Simulation summary

Crystal & Space group & Case & Method & Remark & ¹¹⁵In isotropic hyperfine constant [MHz] & ¹¹⁵In dipolar hyperfine coupling T (A∥ = A_iso + 2T) [MHz] \\
\hline
InGaZnO4 & P2/m & Ga on Zn's site next to a vacancy of In, Ga and Zn ordered in rows, charge -1, spin 1/2, on the In site with 6 O at a mean 2.19 Å, about Cs symmetry, nucleus: In with 6 O at 2.15 to 2.21 Å, 3.83 Å from the atom with the most spin & DD-PBE0 on HSE06 geometries & the isotropic part lacks core polarization & -2.15 & 0.39 \\
bixbyite indium(III) oxide & - & In vacancy (V_In), charge +2, spin 3/2, on the In site with 6 O at a mean 2.19 Å, about C2 symmetry, nucleus: In with 6 O at 2.12 to 2.47 Å, 4.16 Å from the atom with the most spin, mean of 2 alike & DD-PBE0 on HSE06 geometries & a lower, rearranged state exists; the state is in doubt; the ground state is unsure; the isotropic part lacks core polarization & -10.5 & 0.25 \\
zinc-blende InP & F-43m & vacancy of In, charge -2, spin 1/2, about C3v symmetry, nucleus: In with 4 P at 2.53 to 2.60 Å, 6.37 Å from the atom with the most spin, mean of 3 alike & PBEsol on HSE06 geometries & the isotropic part lacks core polarization & 26.5 & 4.32 \\
monoclinic hafnia & - & In–vacancy defect pair (In_Hf–V_O), charge 0, spin 1/2, on the O site with 3 Hf at a mean 2.08 Å, about C1 symmetry, nucleus: In with 5 O at 2.12 to 2.32 Å, part of the defect and with the most spin & PBEsol on HSE06 geometries & this charge is never the stable one; the isotropic part lacks core polarization & 3117 & 62.6 \\